Relaxed structures from a DFT study of Be on Al's site next to Si on Al's site in AlN (P63mc)

They can include metastable forms and reference structures, such as a clean host or a free molecule. Learned potentials proposed many of the starting structures, and made any amorphous part.

A periodic cell (Al148BeN150Si, charge +1, net moment 1 μB), relaxed in HSE06:
300
Lattice="15.5237 0 0 -7.7618 13.4439 0 0 0 14.9044" pbc="T T T"
Al 9.314 1.791 -0.001
Al 7.762 4.47 0.008
Al 10.867 4.474 0.006
Al -3.096 7.174 0.006
Al 0.001 7.171 -0.001
Al 6.199 7.176 0.008
Al 9.318 7.173 0.002
Al -4.65 9.865 0.006
Al 7.755 9.864 0.006
Al -3.104 12.549 -0.001
N -0.001 1.793 1.897
N 3.105 1.793 1.897
N 6.208 1.795 1.899
N 9.314 1.795 1.899
N 12.418 1.793 1.898
N -1.554 4.482 1.897
N 1.552 4.482 1.897
N 4.659 4.483 1.9
N 7.761 4.478 1.902
N 10.864 4.481 1.904
N -3.106 7.17 1.903
N -0.001 7.17 1.898
N 3.106 7.169 1.899
N 6.206 7.172 1.902
N 9.315 7.171 1.899
N -4.658 9.859 1.903
N -1.553 9.859 1.897
N 1.552 9.859 1.897
N 4.658 9.858 1.899
N 7.76 9.858 1.904
N -6.21 12.547 1.897
N -3.106 12.548 1.898
N -0.001 12.548 1.897
N 3.104 12.548 1.898
N 6.209 12.548 1.898
Al 1.551 0.897 2.482
Al 4.656 0.896 2.483
Al 7.761 0.895 2.482
Al 10.867 0.896 2.483
Al 13.971 0.897 2.483
Al -0.001 3.585 2.482
Al 3.102 3.584 2.481
Al 6.207 3.583 2.486
Al 9.314 3.582 2.487
Al 12.421 3.583 2.483
Al -1.551 6.273 2.485
Al 1.551 6.274 2.483
Al 4.654 6.274 2.486
Al 7.761 6.274 2.465
Al 10.868 6.274 2.484
Al -3.103 8.964 2.486
Al 0 8.963 2.482
Al 3.103 8.963 2.482
Al 6.207 8.965 2.487
Al 9.314 8.965 2.484
Al -4.658 11.654 2.485
Al -1.553 11.652 2.482
Al 1.551 11.651 2.482
Al 4.656 11.653 2.483
Al 7.761 11.655 2.483
N 1.552 0.896 4.381
N 4.658 0.898 4.384
N 7.76 0.897 4.381
N 10.864 0.898 4.383
N 13.97 0.896 4.382
N -0.001 3.586 4.381
N 3.105 3.586 4.381
N 6.214 3.591 4.393
N 9.307 3.591 4.394
N 12.416 3.586 4.383
N -1.557 6.275 4.385
N 1.553 6.275 4.384
N 4.664 6.276 4.393
N 7.76 6.274 4.362
N 10.858 6.276 4.39
N -3.107 8.962 4.384
N -0.001 8.962 4.381
N 3.104 8.962 4.381
N 6.211 8.954 4.394
N 9.311 8.955 4.39
N -4.659 11.648 4.385
N 4.657 11.649 4.383
N 7.761 11.649 4.382
N -1.554 11.651 4.381
N 1.551 11.651 4.381
Al 7.76 4.496 4.945
Al 6.221 7.162 4.945
Al 9.301 7.163 4.941
Al -0.001 1.793 4.967
Al 3.103 1.792 4.966
Al 6.21 1.791 4.966
Al 9.311 1.791 4.965
Al 12.419 1.792 4.968
Al -1.553 4.481 4.968
Al 1.55 4.481 4.966
Al 4.652 4.479 4.966
Al 10.869 4.48 4.966
Al -3.107 7.171 4.967
Al -0.002 7.171 4.968
Al 3.103 7.172 4.966
Al -4.658 9.857 4.967
Al -1.553 9.859 4.967
Al 1.55 9.859 4.965
Al 4.654 9.858 4.965
Al 7.762 9.863 4.966
Al -6.21 12.549 4.968
Al -3.106 12.547 4.968
Al -0.001 12.547 4.965
Al 3.103 12.547 4.966
Al 6.208 12.548 4.968
N -0.001 1.792 6.865
N 3.105 1.793 6.864
N 6.218 1.813 6.867
N 9.303 1.812 6.865
N 12.415 1.795 6.866
N -1.557 4.483 6.865
N 1.552 4.483 6.864
N 4.657 4.482 6.864
N 10.863 4.485 6.865
N 7.76 4.594 6.891
N 6.305 7.114 6.891
N 9.215 7.114 6.882
N -3.133 7.167 6.868
N -0.004 7.169 6.867
N 3.126 7.168 6.867
N -4.674 9.837 6.868
N 4.668 9.84 6.865
N -1.558 9.856 6.865
N 1.554 9.857 6.864
N 7.763 9.854 6.865
N -6.21 12.544 6.865
N -3.108 12.546 6.867
N 3.103 12.548 6.864
N 6.209 12.544 6.866
N -0.002 12.551 6.864
Al 1.551 0.895 7.451
Al 4.657 0.898 7.45
Al 7.761 0.896 7.454
Al 10.863 0.899 7.45
Al 13.97 0.896 7.451
Al -0.002 3.586 7.451
Al 3.098 3.582 7.451
Al 6.195 3.595 7.46
Al 9.327 3.593 7.458
Al 12.42 3.585 7.455
Al -1.561 6.275 7.454
Al 1.553 6.274 7.45
Al 4.658 6.258 7.46
Si 7.762 6.275 7.459
Al 10.859 6.259 7.465
Al -3.107 8.962 7.456
Al -0.002 8.963 7.452
Al 3.104 8.963 7.454
Al 6.222 8.971 7.458
Al 9.297 8.965 7.465
Al -4.662 11.644 7.454
Al 4.657 11.648 7.45
Al -1.553 11.65 7.452
Al 1.55 11.651 7.451
Al 7.762 11.653 7.455
N 7.813 6.304 9.227
N 1.552 0.892 9.349
N 4.658 0.896 9.347
N 7.761 0.898 9.348
N 10.863 0.899 9.346
N 13.968 0.895 9.348
N -0.005 3.588 9.349
N 3.107 3.587 9.348
N 6.222 3.602 9.347
N 9.31 3.589 9.343
N -1.577 6.279 9.35
N 1.552 6.276 9.347
N 4.677 6.277 9.346
N -3.107 8.962 9.348
N -0.002 8.963 9.348
N 3.106 8.962 9.348
N 6.21 8.958 9.343
N -4.665 11.628 9.35
N 4.657 11.648 9.346
N -1.554 11.65 9.348
N 1.551 11.651 9.348
N 12.402 3.601 9.351
N 10.782 6.316 9.36
N 9.308 8.869 9.36
N 7.766 11.629 9.351
Be 9.333 7.181 9.507
Al -0.002 1.792 9.934
Al 3.103 1.791 9.935
Al 6.211 1.795 9.933
Al 9.313 1.793 9.936
Al 12.414 1.799 9.933
Al -1.56 4.486 9.935
Al 1.55 4.482 9.935
Al 4.657 4.482 9.938
Al 7.781 4.501 9.917
Al 10.845 4.513 9.934
Al -3.147 7.175 9.931
Al -0.01 7.17 9.931
Al 3.107 7.172 9.933
Al 6.236 7.178 9.917
Al -4.674 9.82 9.931
Al 7.778 9.825 9.933
Al -1.556 9.857 9.936
Al 1.55 9.859 9.935
Al 4.656 9.859 9.936
Al -6.21 12.54 9.935
Al -3.11 12.539 9.931
Al -0.002 12.547 9.935
Al 3.104 12.548 9.933
Al 6.212 12.541 9.933
N -0.001 1.793 11.832
N 3.105 1.794 11.832
N 6.211 1.796 11.829
N 9.313 1.798 11.832
N 12.417 1.792 11.83
N -1.554 4.482 11.833
N 1.553 4.482 11.832
N 4.658 4.483 11.831
N 7.762 4.494 11.811
N 10.868 4.48 11.83
N -3.102 7.17 11.83
N 0.002 7.171 11.829
N 3.108 7.17 11.829
N 6.22 7.164 11.811
N -4.656 9.862 11.83
N -1.554 9.859 11.834
N 1.553 9.859 11.833
N 4.661 9.856 11.832
N 7.761 9.862 11.83
N -6.21 12.547 11.833
N -3.104 12.55 11.829
N 0 12.549 11.833
N 3.104 12.548 11.831
N 6.208 12.548 11.83
N 9.314 7.171 12.073
Al 1.552 0.897 12.418
Al 4.657 0.897 12.417
Al 7.762 0.896 12.419
Al 10.866 0.896 12.418
Al 13.971 0.896 12.416
Al 0 3.585 12.418
Al 3.103 3.585 12.419
Al 6.208 3.583 12.412
Al 9.315 3.588 12.417
Al 12.423 3.579 12.417
Al 7.714 6.247 12.449
Al 10.919 6.246 12.433
Al -1.545 6.275 12.416
Al 1.553 6.274 12.417
Al 4.653 6.274 12.412
Al -3.104 8.964 12.42
Al 0 8.963 12.418
Al 3.104 8.964 12.419
Al 6.212 8.963 12.417
Al 9.316 9.023 12.433
Al -4.653 11.658 12.416
Al -1.552 11.652 12.418
Al 1.552 11.652 12.419
Al 4.656 11.652 12.418
Al 7.758 11.658 12.417
N 1.552 0.897 14.316
N 4.658 0.898 14.316
N 7.761 0.898 14.317
N 10.865 0.897 14.317
N 13.971 0.896 14.315
N 0 3.586 14.316
N 3.106 3.587 14.318
N 6.212 3.587 14.312
N 9.312 3.587 14.315
N 12.417 3.585 14.317
N -1.552 6.275 14.316
N 1.553 6.274 14.316
N 4.66 6.276 14.312
N 7.757 6.271 14.336
N 10.871 6.271 14.329
N -3.106 8.963 14.319
N 0 8.962 14.317
N 3.105 8.962 14.317
N 6.21 8.96 14.314
N 9.314 8.969 14.329
N -4.657 11.652 14.316
N -1.553 11.652 14.317
N 1.552 11.652 14.317
N 4.657 11.651 14.317
N 7.761 11.651 14.316
Al -0.001 1.793 14.902
Al 3.104 1.793 14.902
Al 6.209 1.792 14.902
Al 12.419 1.791 14.903
Al -1.552 4.482 14.902
Al 1.552 4.482 14.902
Al 4.657 4.482 14.902
Al 3.103 7.17 14.902
Al -1.55 9.861 14.903
Al 1.552 9.859 14.902
Al 4.655 9.86 14.903
Al -6.21 12.549 14.902
Al 0 12.548 14.902
Al 3.104 12.548 14.903
Al 6.208 12.549 14.903

A periodic cell (Al148BeN150Si), relaxed in HSE06:
300
Lattice="15.5237 0 0 -7.7618 13.4439 0 0 0 14.9044" pbc="T T T"
Al 12.376 1.741 0.006
Al 0.006 1.78 0.007
Al 3.109 1.795 0
Al 6.213 1.79 0
Al 9.329 1.76 -0.001
Al -1.559 4.473 0.002
Al 1.548 4.48 -0.001
Al 4.656 4.483 -0.001
Al 7.766 4.474 -0.001
Al -3.103 7.17 0
Al 0.003 7.179 0
Al 6.206 7.17 0
Al -4.656 9.86 0.003
Al -1.543 9.864 0
Al 1.575 9.904 0
Al 4.657 9.89 0.002
Al 7.741 9.854 0.005
Si 6.177 12.539 0.002
Al -6.214 12.563 0.007
Be 3.051 12.6 0.061
N 3.101 12.554 1.843
N 6.213 12.55 1.785
N -0.001 1.789 1.895
N 3.102 1.793 1.898
N 6.205 1.794 1.898
N 9.309 1.796 1.899
N 12.422 1.789 1.896
N -1.553 4.48 1.898
N 1.549 4.48 1.896
N 4.655 4.483 1.898
N 7.761 4.483 1.897
N 10.867 4.48 1.896
N -3.105 7.17 1.898
N -0.001 7.171 1.898
N 3.105 7.171 1.896
N 6.209 7.172 1.897
N 9.313 7.173 1.896
N -4.659 9.86 1.898
N -1.554 9.859 1.898
N 1.554 9.858 1.899
N 4.659 9.861 1.893
N 7.759 9.863 1.893
N -6.214 12.549 1.895
N -3.109 12.548 1.896
N -0.004 12.551 1.897
Al 1.571 11.666 2.445
Al 4.615 11.662 2.431
Al 1.555 0.899 2.488
Al 4.658 0.896 2.484
Al 7.762 0.896 2.479
Al 10.858 0.873 2.45
Al 13.966 0.908 2.471
Al -0.002 3.588 2.484
Al 3.104 3.587 2.484
Al 6.209 3.585 2.483
Al 9.313 3.581 2.48
Al 12.416 3.582 2.48
Al -1.552 6.275 2.483
Al 1.552 6.276 2.482
Al 4.655 6.275 2.483
Al 7.761 6.273 2.483
Al 10.866 6.272 2.482
Al -3.103 8.963 2.484
Al 0.004 8.967 2.48
Al 3.102 8.966 2.478
Al 6.203 8.963 2.483
Al 9.315 8.962 2.484
Al 7.766 11.647 2.472
Al -4.655 11.651 2.484
Al -1.548 11.654 2.479
N 4.666 11.66 4.343
N 1.551 0.897 4.382
N 4.655 0.897 4.383
N 7.759 0.898 4.379
N 10.866 0.897 4.364
N 13.972 0.885 4.361
N -0.002 3.582 4.381
N 3.103 3.585 4.383
N 6.208 3.586 4.382
N 9.314 3.587 4.38
N 12.419 3.584 4.379
N -1.553 6.273 4.382
N 1.552 6.274 4.381
N 4.656 6.275 4.382
N 7.761 6.276 4.382
N 10.865 6.274 4.381
N -3.107 8.963 4.383
N -0.001 8.963 4.38
N 3.106 8.964 4.376
N 6.21 8.964 4.378
N 9.311 8.966 4.381
N -4.662 11.653 4.381
N -1.555 11.652 4.379
N 1.555 11.653 4.364
N 7.751 11.658 4.362
Al 3.104 12.55 4.944
Al -0.003 1.79 4.966
Al 3.105 1.793 4.97
Al 6.21 1.792 4.967
Al 9.316 1.791 4.957
Al 12.413 1.788 4.954
Al -1.555 4.481 4.968
Al 1.551 4.482 4.969
Al 4.657 4.483 4.968
Al 7.762 4.481 4.967
Al 10.866 4.48 4.967
Al -3.105 7.17 4.968
Al 0 7.172 4.967
Al 3.104 7.174 4.967
Al 6.208 7.171 4.968
Al 9.313 7.17 4.968
Al -4.658 9.859 4.969
Al -1.552 9.86 4.966
Al 1.552 9.865 4.955
Al 4.656 9.867 4.951
Al 7.758 9.86 4.964
Al -6.213 12.548 4.966
Al -3.104 12.548 4.968
Al 0.004 12.547 4.956
Al 6.202 12.546 4.969
N 3.107 12.547 6.848
N -0.003 1.791 6.864
N 3.102 1.792 6.869
N 6.209 1.793 6.866
N 9.315 1.792 6.859
N 12.42 1.791 6.855
N -1.554 4.48 6.868
N 1.55 4.481 6.868
N 4.656 4.482 6.867
N 7.762 4.482 6.867
N 10.867 4.481 6.866
N -3.106 7.17 6.867
N -0.001 7.171 6.866
N 3.104 7.172 6.866
N 6.209 7.173 6.867
N 9.314 7.172 6.867
N -4.659 9.86 6.868
N -1.553 9.86 6.866
N 1.553 9.86 6.858
N 4.657 9.863 6.853
N 7.76 9.862 6.863
N -6.213 12.547 6.864
N -3.106 12.547 6.867
N 0 12.548 6.858
N 6.209 12.548 6.863
Al 7.764 0.895 7.449
Al 10.866 0.894 7.444
Al 3.104 8.968 7.448
Al 1.554 11.653 7.443
Al 4.652 11.651 7.446
Al 1.55 0.896 7.454
Al 4.658 0.896 7.453
Al 13.967 0.898 7.452
Al -0.002 3.585 7.453
Al 3.104 3.586 7.453
Al 6.21 3.585 7.452
Al 9.314 3.582 7.451
Al 12.418 3.581 7.452
Al -1.552 6.274 7.453
Al 1.552 6.276 7.453
Al 4.656 6.276 7.452
Al 7.761 6.274 7.453
Al 10.866 6.273 7.453
Al -3.103 8.963 7.452
Al 0.003 8.966 7.45
Al 6.205 8.967 7.451
Al 9.312 8.964 7.453
Al -4.658 11.652 7.453
Al -1.549 11.653 7.451
Al 7.76 11.652 7.454
N 7.764 0.895 9.349
N 10.868 0.894 9.342
N 1.555 11.654 9.34
N 4.655 11.651 9.34
N 1.549 0.895 9.356
N 4.657 0.896 9.351
N 13.968 0.897 9.351
N -0.001 3.583 9.354
N 3.103 3.585 9.352
N 6.209 3.585 9.35
N 9.315 3.582 9.351
N 12.418 3.579 9.354
N -1.552 6.273 9.352
N 1.552 6.275 9.352
N 4.656 6.275 9.351
N 7.761 6.274 9.352
N 10.866 6.273 9.353
N -3.104 8.963 9.351
N 0.003 8.965 9.35
N 3.106 8.968 9.351
N 6.207 8.967 9.354
N 9.311 8.964 9.354
N -4.659 11.653 9.354
N -1.55 11.653 9.351
N 7.761 11.652 9.352
Al -0.005 1.791 9.939
Al 3.106 1.793 9.936
Al 6.213 1.791 9.936
Al 9.319 1.787 9.942
Al 12.411 1.786 9.946
Al -1.555 4.48 9.938
Al 1.551 4.483 9.937
Al 4.658 4.482 9.936
Al 7.763 4.479 9.937
Al 10.866 4.478 9.939
Al -3.105 7.17 9.937
Al 0 7.174 9.938
Al 3.104 7.175 9.937
Al 6.208 7.172 9.936
Al 9.314 7.169 9.938
Al -4.656 9.859 9.937
Al -1.549 9.861 9.938
Al 1.554 9.868 9.942
Al 4.654 9.867 9.944
Al 7.759 9.86 9.94
Al -6.212 12.547 9.94
Al -3.101 12.547 9.938
Al 0.008 12.546 9.943
Al 3.104 12.547 9.937
Al 6.201 12.546 9.925
N -0.009 1.786 11.847
N 3.103 1.792 11.835
N 6.21 1.792 11.833
N 9.322 1.784 11.839
N -1.556 4.478 11.837
N 1.549 4.48 11.837
N 4.657 4.482 11.835
N 7.764 4.479 11.836
N 10.868 4.477 11.838
N -3.105 7.17 11.836
N 0 7.174 11.837
N 3.105 7.176 11.836
N 6.209 7.174 11.835
N 9.314 7.172 11.838
N -4.657 9.859 11.836
N -1.551 9.86 11.835
N 1.556 9.87 11.84
N 4.657 9.875 11.849
N 7.759 9.868 11.847
N -6.219 12.544 11.848
N -3.104 12.546 11.838
N 0.012 12.545 11.84
N 3.116 12.543 11.824
N 6.203 12.546 11.82
N 12.417 1.778 11.852
Al 1.553 0.898 12.42
Al 4.66 0.896 12.42
Al 7.766 0.893 12.425
Al 13.965 0.877 12.406
Al -0.004 3.584 12.42
Al 3.105 3.586 12.42
Al 6.21 3.584 12.421
Al 9.316 3.574 12.425
Al 12.417 3.574 12.425
Al -1.552 6.274 12.421
Al 1.552 6.278 12.42
Al 4.656 6.276 12.42
Al 7.761 6.272 12.421
Al 10.867 6.271 12.421
Al -3.101 8.964 12.421
Al 0.007 8.971 12.425
Al 3.103 8.972 12.424
Al 6.202 8.965 12.424
Al 9.314 8.965 12.42
Al -4.656 11.65 12.42
Al -1.541 11.653 12.425
Al 4.651 11.672 12.449
Al 7.741 11.661 12.406
Al 10.86 0.866 12.468
Al 1.579 11.666 12.468
N 10.859 0.832 14.348
N 13.974 0.784 14.348
N 1.551 0.897 14.318
N 4.654 0.896 14.318
N 7.757 0.898 14.318
N 12.426 3.55 14.323
N -0.01 3.565 14.319
N 3.101 3.585 14.318
N 6.207 3.586 14.318
N 9.317 3.573 14.321
N -1.551 6.269 14.32
N 1.553 6.274 14.318
N 4.655 6.276 14.318
N 7.761 6.274 14.319
N 10.867 6.27 14.32
N -3.104 8.965 14.32
N 0.014 8.974 14.322
N 3.118 8.98 14.318
N 6.204 8.966 14.32
N 9.302 8.981 14.32
N -4.676 11.654 14.32
N -1.542 11.656 14.321
N 1.623 11.689 14.349
N 4.745 11.714 14.361
N 7.666 11.71 14.351
Al 10.868 4.467 14.902
Al 3.106 7.182 14.902
Al 9.312 7.171 14.903
Al -3.099 12.548 14.903
Al 0.045 12.547 14.901

A periodic cell (Al148BeN150Si, charge +1, net moment 1 μB), relaxed in DD-r2SCAN (23.6% exact exchange):
300
Lattice="15.468 0 0 -7.734 13.3956 0 0 0 14.8518" pbc="T T T"
Al -0.001 1.786 -0.001
Al 3.093 1.786 -0.001
Al 6.186 1.786 -0.001
Al 9.28 1.784 0
Al 12.374 1.785 0
Al -1.547 4.466 -0.001
Al 1.545 4.466 -0.001
Al 4.64 4.466 -0.001
Al 7.733 4.455 0.009
Al 10.827 4.458 0.007
Al -3.087 7.148 0.007
Al 0.001 7.145 0
Al 3.092 7.145 -0.001
Al 9.284 7.147 0.005
Al 6.177 7.15 0.009
Al -4.634 9.829 0.007
Al -1.546 9.825 -0.001
Al 1.545 9.824 -0.001
Al 4.638 9.825 0
Al 7.727 9.828 0.007
Al -6.188 12.504 -0.001
Al -3.094 12.504 0
Al -0.001 12.503 -0.001
Al 3.092 12.503 0
Al 6.185 12.504 0
N -0.002 1.786 1.891
N 3.093 1.786 1.892
N 6.186 1.789 1.893
N 9.279 1.788 1.894
N 12.373 1.786 1.892
N -1.549 4.466 1.892
N 1.546 4.466 1.892
N 4.642 4.467 1.894
N 7.733 4.462 1.897
N 10.824 4.465 1.899
N -3.095 7.144 1.897
N -0.001 7.144 1.892
N 3.094 7.143 1.893
N 6.183 7.146 1.897
N 9.281 7.146 1.894
N -4.642 9.824 1.897
N -1.548 9.824 1.892
N 1.546 9.823 1.891
N 4.641 9.823 1.894
N 7.731 9.822 1.899
N -6.188 12.502 1.892
N -3.095 12.503 1.892
N -0.002 12.503 1.891
N 3.093 12.503 1.892
N 6.186 12.502 1.892
Al 1.545 0.894 2.474
Al 4.638 0.893 2.476
Al 7.732 0.892 2.474
Al 10.827 0.892 2.475
Al 13.92 0.893 2.475
Al -0.001 3.572 2.474
Al 3.091 3.571 2.473
Al 6.184 3.57 2.478
Al 9.28 3.57 2.48
Al 12.376 3.57 2.476
Al -1.546 6.251 2.477
Al 1.545 6.251 2.476
Al 4.636 6.251 2.478
Al 7.732 6.251 2.458
Al 10.828 6.251 2.477
Al -3.092 8.932 2.478
Al -0.001 8.931 2.475
Al 3.091 8.931 2.474
Al 6.184 8.933 2.48
Al 9.28 8.933 2.477
Al -4.641 11.612 2.477
Al -1.548 11.61 2.475
Al 1.545 11.61 2.474
Al 4.639 11.611 2.475
Al 7.732 11.613 2.476
N 7.732 6.251 4.348
N 1.545 0.892 4.367
N 4.641 0.894 4.37
N 7.732 0.894 4.367
N 10.824 0.895 4.369
N 13.919 0.893 4.368
N -0.002 3.573 4.367
N 3.093 3.573 4.366
N 6.191 3.578 4.378
N 9.273 3.578 4.38
N 12.371 3.573 4.368
N -1.552 6.252 4.37
N 1.547 6.252 4.37
N 4.646 6.253 4.378
N 10.818 6.254 4.376
N -3.097 8.93 4.37
N -0.002 8.93 4.367
N 3.093 8.93 4.367
N 6.188 8.922 4.38
N 9.277 8.922 4.376
N -4.643 11.607 4.37
N -1.549 11.609 4.367
N 1.545 11.609 4.366
N 4.64 11.607 4.369
N 7.732 11.608 4.368
Al 3.091 1.785 4.95
Al 6.187 1.785 4.95
Al 9.277 1.784 4.949
Al 1.544 4.465 4.95
Al 4.634 4.463 4.95
Al 7.732 4.48 4.928
Al 10.83 4.464 4.949
Al 3.092 7.146 4.95
Al 6.198 7.137 4.928
Al 9.267 7.137 4.925
Al 1.544 9.824 4.949
Al 4.636 9.823 4.949
Al 7.733 9.827 4.949
Al -0.002 12.502 4.949
Al 3.091 12.502 4.949
Al -0.002 1.786 4.951
Al 12.373 1.786 4.951
Al -1.548 4.465 4.952
Al -3.096 7.146 4.95
Al -0.002 7.145 4.951
Al -4.642 9.822 4.95
Al -1.548 9.824 4.95
Al -6.189 12.503 4.951
Al -3.095 12.502 4.951
Al 6.186 12.503 4.951
N -0.002 1.786 6.842
N 3.094 1.786 6.841
N 6.195 1.806 6.844
N 9.269 1.805 6.842
N 12.37 1.788 6.843
N -1.552 4.467 6.842
N 1.546 4.466 6.841
N 4.64 4.466 6.841
N 10.823 4.468 6.842
N -3.121 7.142 6.844
N -0.004 7.144 6.844
N 3.114 7.143 6.844
N -4.657 9.802 6.844
N -1.553 9.821 6.842
N 1.547 9.821 6.841
N 4.65 9.805 6.842
N 7.734 9.819 6.842
N -6.189 12.499 6.842
N -3.097 12.501 6.844
N -0.002 12.506 6.841
N 3.092 12.502 6.841
N 6.186 12.499 6.843
N 7.732 4.577 6.868
N 6.282 7.088 6.868
N 9.181 7.088 6.86
Al 1.545 0.891 7.426
Al 4.64 0.894 7.425
Al 7.732 0.893 7.429
Al 10.824 0.895 7.425
Al 13.919 0.893 7.426
Al -0.003 3.573 7.426
Al 3.087 3.569 7.426
Al 6.172 3.582 7.435
Al 9.293 3.58 7.433
Al 12.375 3.572 7.43
Al 4.64 6.235 7.435
Al 10.821 6.236 7.438
Al -1.556 6.252 7.428
Al 1.547 6.251 7.425
Si 7.733 6.252 7.433
Al -3.097 8.93 7.431
Al -0.003 8.931 7.427
Al 3.092 8.93 7.429
Al 6.199 8.939 7.433
Al 9.264 8.934 7.438
Al -4.645 11.602 7.428
Al -1.548 11.608 7.427
Al 1.544 11.609 7.426
Al 4.64 11.606 7.425
Al 7.733 11.612 7.43
N 7.781 6.279 9.195
N 1.545 0.888 9.317
N 4.641 0.893 9.315
N 7.733 0.895 9.316
N 10.823 0.896 9.314
N 13.918 0.892 9.317
N -0.006 3.575 9.317
N 3.096 3.574 9.316
N 6.198 3.588 9.314
N 9.276 3.576 9.311
N 12.357 3.588 9.319
N -1.572 6.257 9.318
N 1.546 6.253 9.315
N 4.659 6.254 9.314
N 10.746 6.291 9.325
N 9.274 8.841 9.325
N -3.097 8.93 9.316
N -0.003 8.931 9.316
N 3.094 8.93 9.316
N 6.187 8.926 9.311
N -4.649 11.587 9.318
N -1.549 11.608 9.316
N 1.545 11.609 9.316
N 4.639 11.606 9.314
N 7.738 11.588 9.319
Be 9.3 7.156 9.469
Al -0.003 1.786 9.9
Al 3.092 1.784 9.901
Al 6.188 1.788 9.9
Al 9.279 1.786 9.902
Al 12.369 1.792 9.899
Al -1.555 4.469 9.901
Al 1.543 4.466 9.901
Al 4.64 4.466 9.904
Al 7.752 4.484 9.884
Al 10.805 4.497 9.9
Al -3.136 7.149 9.897
Al -0.011 7.145 9.898
Al 3.095 7.146 9.9
Al 6.212 7.152 9.884
Al -4.658 9.786 9.897
Al -1.551 9.822 9.902
Al 1.544 9.823 9.901
Al 4.639 9.823 9.902
Al 7.749 9.79 9.9
Al -6.189 12.495 9.901
Al -3.1 12.494 9.898
Al -0.002 12.502 9.901
Al 3.092 12.503 9.899
Al 6.189 12.496 9.899
N -0.001 1.786 11.791
N 3.093 1.787 11.791
N 6.188 1.789 11.789
N 9.278 1.792 11.791
N 12.372 1.785 11.79
N -1.549 4.466 11.792
N 1.547 4.466 11.791
N 4.641 4.466 11.79
N 7.733 4.478 11.771
N 10.828 4.464 11.789
N -3.092 7.144 11.789
N 0.001 7.145 11.789
N 3.096 7.145 11.789
N 6.197 7.139 11.771
N -4.64 9.826 11.789
N -1.549 9.823 11.793
N 1.547 9.824 11.792
N 4.643 9.82 11.791
N 7.732 9.826 11.789
N -6.188 12.502 11.792
N -3.093 12.505 11.789
N -0.001 12.504 11.792
N 3.093 12.503 11.791
N 6.185 12.503 11.79
N 9.28 7.145 12.03
Al 1.545 0.894 12.376
Al 4.64 0.894 12.375
Al 7.733 0.893 12.376
Al 10.826 0.893 12.376
Al 13.92 0.893 12.374
Al -0.001 3.572 12.376
Al 3.091 3.572 12.377
Al 6.184 3.569 12.37
Al 9.281 3.574 12.375
Al 12.377 3.566 12.374
Al 7.683 6.223 12.407
Al 10.881 6.222 12.392
Al -1.54 6.252 12.373
Al 1.546 6.252 12.375
Al 4.635 6.252 12.37
Al -3.094 8.931 12.378
Al -0.001 8.931 12.376
Al 3.092 8.931 12.376
Al 6.189 8.931 12.375
Al 9.281 8.993 12.392
Al -4.637 11.616 12.373
Al -1.547 11.61 12.376
Al 1.546 11.61 12.376
Al 4.639 11.61 12.376
Al 7.729 11.617 12.374
N 1.546 0.893 14.267
N 4.64 0.895 14.266
N 7.733 0.895 14.268
N 10.826 0.894 14.267
N 13.92 0.893 14.266
N -0.001 3.573 14.267
N 3.095 3.574 14.268
N 6.19 3.575 14.262
N 9.278 3.575 14.265
N 12.372 3.572 14.267
N 7.729 6.249 14.285
N 10.831 6.249 14.279
N -1.548 6.253 14.266
N 1.547 6.252 14.266
N 4.643 6.254 14.262
N -3.095 8.93 14.269
N -0.001 8.93 14.267
N 3.094 8.93 14.268
N 6.187 8.928 14.265
N 9.28 8.936 14.278
N -4.641 11.61 14.266
N -1.548 11.61 14.267
N 1.546 11.61 14.267
N 4.639 11.609 14.267
N 7.732 11.608 14.267
